{"compound": "LiYbPd₂Sn₄", "space_group": "Amm2", "method": "DFT (r2SCAN)", "formation energy [eV per atom]": -0.6}